Computed values

1. N at the coincidence interface between Rh(111) and N-terminated TiN(111), one solute atom per 1.00 nm², matched at 16:13 surface cells, rotated by 13.9°, TiN strained by -0.4% and -0.4%: RPBE (remark: the same calculation in r2SCAN missed its lab check; an idealized interface, with no sites tried inside the TiN) Rice-Wang change in work of separation per solute atom, solute on the TiN fracture surface (negative if embrittling) -1.08 eV
2. tungsten impurity at the CSL Σ9 (221)[1-10] symmetric tilt boundary in fcc rhodium, one solute atom per 0.87 nm²: RPBE (remark: only its sign in r2SCAN was checked against measurements) Rice-Wang change in work of separation per solute atom, solute at its most stable site on either fracture surface (negative if embrittling) -0.21 eV
3. interstitial C at the coincidence interface of Si-terminated CoSi2(111) with β-Si3N4(0001), one solute atom per 0.49 nm², matched at 4:1 surface cells, rotated by 0°, Si3N4 strained by -1.2% and -1.2%: RPBE (remark: the same calculation in r2SCAN missed its lab check; an idealized interface, with no sites tried inside the Si3N4; the fracture surfaces are metastable) Rice-Wang change in work of separation per solute atom, solute on the CoSi2 fracture surface (negative if embrittling) 0.21 eV
4. Sb-for-Si substitution at the CSL interface of tetragonal MoSi2(110) and TiN(111) (Ti-terminated), one solute atom per 0.71 nm², matched at 4:9 surface cells, rotated by 0.1°, TiN strained by 0.9% and 0.6%: r2SCAN (remark: this method missed its lab check; an idealized interface, with no sites tried inside the TiN; the conductor would break within itself first) Rice-Wang change in work of separation per solute atom, solute on the MoSi2 fracture surface (negative if embrittling) -2.03 eV, ΔW_sep/A, solute on the MoSi2 fracture surface -0.46 J/m²
5. Zn at the coincidence interface of Cu(111) with Si-terminated 3C-SiC(111), one solute atom per 0.72 nm², matched at 13:9 surface cells, rotated by 13.9°, SiC strained by -1.4% and -1.4%: r2SCAN (remark: this method missed its lab check; an idealized interface, with no sites tried inside the SiC; the conductor would break within itself first) change in ideal work of separation per segregant atom, Rice-Wang thermodynamic model, segregant on the Cu fracture surface (negative if embrittling) -0.25 eV, change in ideal work of separation per area, solute remaining on the Cu surface -0.06 J/m²
6. Mn substituting for Si at the coincidence interface of C54 TiSi2(001) with Si-terminated 3C-SiC(111), one solute atom per 0.59 nm², matched at 3:7 surface cells, rotated by 10.7°, SiC strained by 1.6% and 1%, with a the shortest axis and c the longest: PBEsol (remark: the same calculation in r2SCAN missed its lab check; an idealized interface, with no sites tried inside the SiC) Rice-Wang change in work of separation per solute atom, solute on the TiSi2 fracture surface (negative if embrittling) 0.68 eV
7. substitutional S at the Al site of the Σ5 (310)[001] symmetric tilt grain boundary in CsCl-type RuAl, one solute atom per 0.84 nm²: PBEsol (remark: not checked against measurements) Rice-Wang change in work of separation per solute atom, solute at its most stable site on either fracture surface (negative if embrittling) -0.86 eV
8. Cl substituting for Cu at the coincidence interface of Al-terminated θ-CuAl2(001) with Ti(0001), one solute atom per 1.08 nm², matched at 3:15 surface cells, rotated by 15°, Ti strained by 0.1% and -3.6%: RPBE (remark: the same calculation in r2SCAN missed its lab check; an idealized interface, with no sites tried inside the Ti; the partner has distorted; the interface was relaxed in a higher electronic state; the conductor would break within itself first) change in ideal work of separation per segregant atom, Rice-Wang thermodynamic model, segregant on the Ti fracture surface (negative if embrittling) -2.35 eV
9. Mn at the Σ5 (210)[001] symmetric tilt grain boundary in bcc Mo, one solute atom per 0.89 nm²: PBEsol (remark: only its sign in r2SCAN was checked against measurements; the fracture surfaces are metastable) free-surface minus interface segregation energy per solute atom (Rice-Wang, negative = embrittling), with the solute at its as-cleaved surface site 0.10 eV
10. indium impurity at the CSL Σ7 (21-30)[0001] symmetric tilt boundary in close-packed hexagonal ruthenium, one solute atom per 0.61 nm²: PBEsol (remark: only its sign in r2SCAN was checked against measurements; the host has moments that may be an artifact) free-surface minus interface segregation energy per solute atom (Rice-Wang, negative = embrittling), with the solute at its as-cleaved surface site -0.67 eV
11. Ti at the Σ19 (331) symmetric tilt boundary about the [1-10] axis in fcc Cu, one solute atom per 1.11 nm²: r2SCAN (remark: only its sign was checked against measurements) Rice-Wang change in work of separation per solute atom, solute at its most stable site on either fracture surface (negative if embrittling) 0.07 eV, change in the Griffith work of interfacial separation due to the solute (most stable site on either fracture surface) 0.01 J/m²
12. substitutional Cl on the Cu site at the metastable variant of the Σ5 (310)[001] symmetric tilt grain boundary in θ-CuAl2, one solute atom per 0.91 nm²: PBEsol (remark: not checked against measurements; a lower structure may exist) Rice-Wang change in work of separation per solute atom, solute at its most stable site on either fracture surface (negative if embrittling) -2.09 eV
13. substitutional Ru on the Al site at the Σ3 (112)[1-10] symmetric tilt grain boundary of CsCl-type IrAl, one solute atom per 0.88 nm²: PBEsol (remark: not checked against measurements) Rice-Wang change in work of separation per solute atom, solute at its most stable site on either fracture surface (negative if embrittling) 0.26 eV
14. Cl substituting for Mo at the coincidence interface of tetragonal MoSi2(110) with Si-terminated 3C-SiC(111), one solute atom per 0.71 nm², matched at 4:9 surface cells, rotated by 0.1°, SiC strained by -2% and -2.3%: r2SCAN (remark: this method missed its lab check; an idealized interface, with no sites tried inside the SiC) Rice-Wang change in work of separation per solute atom, solute on the MoSi2 fracture surface (negative if embrittling) -2.60 eV, ΔW_sep/A, solute on the MoSi2 fracture surface -0.59 J/m²
15. P substituting for Co at the coincidence interface of Si-terminated CoSi2(111) with Ti(0001), one solute atom per 0.86 nm², matched at 7:12 surface cells, rotated by 10.9°, Ti strained by -2.2% and -2.2%: r2SCAN (remark: this method missed its lab check; an idealized interface, with no sites tried inside the Ti; the partner has distorted; the fracture surfaces are metastable; the host has moments that may be an artifact; the interface was relaxed in a higher electronic state; the conductor would break within itself first) Rice-Wang change in work of separation per solute atom, solute on the CoSi2 fracture surface (negative if embrittling) -1.47 eV, ΔW_sep/A, solute on the CoSi2 fracture surface -0.28 J/m²
16. W on the Mo site at the (112)[1-10] symmetric tilt grain boundary in C11b MoSi2, one solute atom per 0.82 nm²: r2SCAN (remark: not checked against measurements) free-surface minus interface segregation energy per solute atom (Rice-Wang, negative = embrittling), with the solute at its as-cleaved surface site 0.10 eV, ΔW_sep per unit area, no solute redistribution after cleavage 0.02 J/m², solute segregation energy to the free surface of MoSi2, substitutional bulk reference, no migration to another surface site after cleavage (negative favours segregation) 0.08 eV
17. phosphorus impurity at the CSL Σ9 (114)[1-10] symmetric tilt boundary in fcc iridium, one solute atom per 1.25 nm²: RPBE (remark: only its sign in r2SCAN was checked against measurements; the parted cell's thin grains changed as it relaxed) Rice-Wang change in work of separation per solute atom, solute at its most stable site on either fracture surface (negative if embrittling) -1.59 eV
18. Ag-for-Co substitution at the Σ11 (113)[1-10] symmetric tilt grain boundary in cubic fluorite-type CoSi2, one solute atom per 0.94 nm²: PBEsol (remark: not checked against measurements; the fracture surfaces are metastable) free-surface minus interface segregation energy per solute atom (Rice-Wang, negative = embrittling), with the solute at its as-cleaved surface site -1.31 eV
19. N at the Rh/β-Si3N4 coincidence phase boundary, (111) plane of Rh against (0001) plane of β-Si3N4, one solute atom per 1.56 nm², matched at 25:3 surface cells, rotated by 30°, Si3N4 strained by 2% and 2%: PBEsol (remark: the same calculation in r2SCAN missed its lab check; an idealized interface, with no sites tried inside the Si3N4; includes a transfer of charge that parted faces wouldn't have) Rice-Wang change in work of separation per solute atom, solute on the Si3N4 fracture surface (negative if embrittling) 0.73 eV
20. hydrogen at the Σ3 (112)[1-10] symmetric tilt grain boundary in fcc aluminum, one solute atom per 0.78 nm²: PBEsol (remark: only its sign in r2SCAN was checked against measurements) Rice-Wang change in work of separation per solute atom, solute at its most stable site on either fracture surface (negative if embrittling) -0.42 eV
21. interfacial P in the Ru(0001)/N-TiN(111) coincidence interface (N-terminated TiN), one solute atom per 1.01 nm², matched at 16:13 surface cells, rotated by 13.9°, TiN strained by 0.3% and 0.3%: PBEsol (remark: the same calculation in r2SCAN missed its lab check; an idealized interface, with no sites tried inside the TiN) Rice-Wang change in work of separation per solute atom, solute on the TiN fracture surface (negative if embrittling) -1.99 eV
22. substitutional S on the Ru site at the RuAl(110)/Ti(0001) coincidence interface, one solute atom per 1.26 nm², matched at 10:18 surface cells, rotated by 5.3°, Ti strained by -2.2% and -4.2%: RPBE (remark: the same calculation in r2SCAN missed its lab check; an idealized interface, with no sites tried inside the Ti; the conductor would break within itself first) Rice-Wang change in work of separation per solute atom, solute on the RuAl fracture surface (negative if embrittling) -1.58 eV
23. B substituting for Si at the coincidence interface of tetragonal MoSi2(110) with β-Si3N4(0001), one solute atom per 0.53 nm², matched at 3:1 surface cells, rotated by 29.9°, Si3N4 strained by 3.1% and 2.8%: RPBE (remark: the same calculation in r2SCAN missed its lab check; an idealized interface, with no sites tried inside the Si3N4; the fracture surfaces are metastable; includes a transfer of charge that parted faces wouldn't have) Rice-Wang change in work of separation per solute atom, solute on the Si3N4 fracture surface (negative if embrittling) 1.39 eV
24. P substituting for Rh at the Σ3 (111)[1-10] symmetric tilt grain boundary in CsCl-type RhAl, one solute atom per 0.61 nm²: RPBE (remark: not checked against measurements; the fracture surfaces are metastable) Rice-Wang change in work of separation per solute atom, solute at its most stable site on either fracture surface (negative if embrittling) -1.40 eV